Calculated properties

crystal	symmetry	case	functional	remark	result
cubic tungsten nitride (WN)	Pm-3m	interstitial Bi (Bi_{i})	RPBE on r2SCAN geometries	not checked against measurements; it pushes an atom of W off its site	solution energy of Bi relative to bulk Bi 7.00 eV
amorphous HfO2/amorphous InGa3Zn2O8 heterostructure	-	In atom (bonded to 6 O at 2.09 to 2.41 Å; 3.0 Å from the defect's centre; 2.0 Å into the amorphous InGa3Zn2O8 from the interface) at a Ga vacancy with added H (charge -2; 3.0 Å into the amorphous InGa3Zn2O8 from the interface) in a stack	PBEsol ΔSCF on HSE06 geometries	atoms' shifts narrowly missed their lab check; one small model of the interface; includes a wider rearrangement of the stack; an unsure alignment	ΔBE(In 3d) vs. the interior mean of defect-free amorphous InGa3Zn2O8 -0.39 eV; initial-state (IS) core-level shift ΔEIS of In 3d, with the mean binding energy inside the defect-free amorphous InGa3Zn2O8 taken as zero -0.30 eV; final-state relaxation component of the indium 3d photoemission shift from the average line inside the amorphous InGa3Zn2O8 before the defect is introduced -0.09 eV
Si(100)-(2×1), with one H on each dimer atom	-	reaction Si-H* + TaF5 → Si-TaF4* + HF (ligand exchange on a hydrogen-ended surface), 1.18 nm² cell	r2SCAN+rVV10	not checked against measurements	adsorption energy E_ads of the reactant (negative = exothermic) -0.61 eV; ΔE_rxn (separated reactants → separated products) 1.17 eV; energy of the adsorbed products relative to the separated reactants, prior to desorption 0.81 eV; ΔE for desorption of the volatile product 0.36 eV
amorphous In-Ga-Zn oxide (In:Ga:Zn = 1:2:1)	-	O atom (neighbours Ga at 1.85 Å (which has 4 O), Ga at 1.94 Å (5 O), In at 2.20 Å (6 O)), defect-free, quenched sample 6, 1 eV broadening, energy scale calibrated to ZnO's measured peak	LAK with a full core hole on r2SCAN geometries	not checked against measurements; a learned potential made the glass	maximum cross-section σ_max of the 1st of 4 O K-edge absorption peaks 1.28 Mb; O K-edge absorption cross section at the 2nd of 4 peaks 0.64 Mb; oxygen K-edge X-ray absorption cross section at peak 3 of 4 0.59 Mb; O K-edge XAS intensity at the top of peak 4 of 4 (as a cross section) 0.47 Mb
amorphous In-Ga oxide (In:Ga = 1:2)	-	Ga atom (bonded to 4 O; 3.34 Å from the defect) at an O vacancy holding one H (charge -1; as H on metal; the missing O was bonded to 1 In and 3 Ga; nearest metals Ga at 1.4 Å, Ga at 2.0 Å, Ga at 2.3 Å, In at 3.1 Å and Ga at 3.3 Å)	r2SCAN	not checked against measurements; a learned potential made the glass; metals trap two of the electrons, and in HSE06 such forms are almost never as stable as charge +1; without the cell's charged background, about 0.2 eV higher per unit of positive charge; with the core hole its sign may differ	initial-state Ga 1s binding energy relative to the average for gallium in the defect-free film -0.01 eV; defect-induced initial-state shift in the Ga 1s binding energy of the same atom -0.30 eV
gallium phosphide (GaP)	-	Pt-on-Ga substitution (Pt_{Ga}), charge -2, spin 1/2, about Cs symmetry, nucleus: P with 1 Pt at 2.32 Å and 3 Ga at 2.33 to 2.34 Å, 2.32 Å from the atom with the most spin	HSE06	the isotropic part lacks core polarization	isotropic hfcc a(³¹P) 437 MHz; axial hyperfine parameter b of phosphorus-31 (with A∥ = a + 2b) 53.4 MHz
InGaZnO4 (R3m) doped with tungsten to 4.9×10²⁰ atoms/cm³ (4% of the zinc sites)	-	crystal with Ga and Zn in separate layers, periodic array of neutral dopants, at the undoped r2SCAN lattice, site symmetry 3m, no spin-orbit coupling	r2SCAN	not checked against measurements	Fermi energy referenced to the CBM (RBA, dopant-free host, same electron density) 1.135 eV; rigid-band density of states at the Fermi level of the undoped host at the same electron concentration 1.7e+21 per eV per cm³
orthorhombic palladium silicide (PdSi)	Pnma	suspended (001)-oriented film, 1.23 nm in thickness,, 16 atomic layers, both faces Si-terminated and cut 0.73 Å above the next Pd layer, 300 K, current along [010]	PBEsol + non-self-consistent spin-orbit coupling on rescaled r2SCAN geometries	not checked against measurements	Sharvin conductance per unit width with EF shifted by -0.2 eV 8.05 G₀/nm; Sharvin conductance per unit width with EF shifted by -0.1 eV 8.26 G₀/nm; Sharvin conductance per unit width with EF shifted by +0.1 eV 8.96 G₀/nm; Sharvin conductance per unit width with EF shifted by +0.2 eV 7.84 G₀/nm